Computed values

monoclinic Hf7Mn2 (C2/m) | DFT-PBEsol | ΔH_f -0.07 eV per atom
tetragonal FeIrPt6 (I4/mmm) | PET-OMat-S (machine-learned potential) | ΔH_f -0.10 eV per atom